We ran rMS-RPBEl on In1 La2 N1 Y1 (space group P4/mmm, no. 123) (remark: doubtful: it includes the strain energy of another functional's geometry) and found that its formation energy is -0.88 eV/atom.

We ran PBEsol+D3(BJ) on Be1 Te4 Zn3 (space group P-43m, no. 215) ((111) plane strained biaxially by +1.5%) and found that its volume per atom is 25.9 Å³ per atom.